Calculated properties

pyridine adsorbed on fluorinated α-Al2O3(1-102), with 8.2 terminal F and 8.2 bridging F per nm², molecular adsorption, coverage 0.82 nm⁻² by r²SCAN+rVV10 (remark: the surface is metastable, as it has a lower form; a bond of the surface opens) -> shortest adsorbate–surface N–Al distance 1.93 angstrom, largest Δd(C-N) on adsorption 0.016 angstrom, largest change in C-C bond length on adsorption -0.012 angstrom